With r²SCAN, we obtain for the (110) surface of TiNbCN (P4/mmm) (8.7 Å film) a density of states within about 0.2 eV of the Fermi energy of 0.380 states/eV per atom.
With DFT-LDA, we obtain for A-type Y2O3(11-20) surface (No. 164) (film 7.3 angstroms in thickness) an ionization potential of 4.66 eV.